First-principles data

GGA-PBE predicts that Si$_5$GeP$_8$ [Pm] has an atomic volume of 21.3 Å^3/atom. vdW-DF2 gives WC (tungsten carbide) [P6$_3$mc] (remark: doubtful: it includes the strain energy of another functional's geometry) a formation energy from the elements of 0.38 eV per atom. Measurements on WC (P-6m2) find a formation enthalpy of -0.1974 eV/atom (298 K). GFN1-xTB (tight binding) gives AlGa$_4$As$_5$ [Imm2] (-1.5% uniaxial strain along [100]) an atomic volume of 23.4 Å^3/atom. MACE-MPA-0 (machine-learned potential) predicts that IrRu$_3$O$_8$ [Cmmm] (remark: without LO-TO splitting) has a highest-frequency Γ mode without LO–TO splitting of 606 cm⁻¹. PBE+D3(BJ) predicts that HgCdTe$_2$ [Pmn2$_1$] has an atomic volume of 34.7 Å^3/atom. GGA-PBEsol gives Cd$_2$SSe [P$\bar{4}$m2] (+1.5% biaxial strain in the (001) plane) an atomic volume of 26.7 Å^3/atom. GGA-PBE predicts that Co$_2$PdMn [P4mm] (-0.75% uniaxial strain along [001]) has an atomic volume of 12.7 Å^3/atom. GGA-PBEsol predicts that MoSeO4 [P2/m] (at 7.5 GPa) has a DOS within ~0.4 eV of E$_F$ of 0.400 states/eV per atom and a maximum local spin moment of 0.953 μB. GGA-PBEsol predicts that Ga$_4$PSb$_3$ [Pmm2] has a formation energy from the elements of -0.16 eV per atom. PET-OMat-S (machine-learned potential) predicts that WNbAl10 [P312] (-1% uniaxial strain along [0001]) has an energy relative to the unstrained structure of 1.055 meV atom⁻¹ and a tension-positive uniaxial stress of -2.120 GPa. MACE-MPA-0 (machine-learned potential) gives SnRuSr$_2$O$_6$ [I4/m] (-1.2% uniaxial strain along [100]) (remark: not the ground state) an energy relative to the unstrained structure of 0.890 meV atom⁻¹ and a tension-positive uniaxial stress of -1.810 GPa. RPBE gives Sn$_3$HfC$_4$ [P$\bar{4}$3m] a calculated smallest direct gap of 2.146 eV. r²SCAN gives In4P2AsSb [R3m] a min. optical phonon freq. at Γ (imag. as negative) of 32.55 cm⁻¹. GGA-PBEsol gives an ultrathin sheet of NiSnBr$_4$ (on the lattice of CoNiBr4) an average distance from each atom to its closest neighbor of 2.606 Å, a vertical distance between the top and bottom atoms of 3.693 Å and an average of the 6 shortest interatomic distances from the Sn site of 2.830 Å. HSE03 gives an ultrathin sheet of PtSSe a calculated E$_{gap}$ of 2.13 eV. GW (G0W0 from PBE) predicts that GaScN$_2$ [P3m1] (on the lattice of ScInN2) has a calculated E$_{gap}$ of 2.14 eV.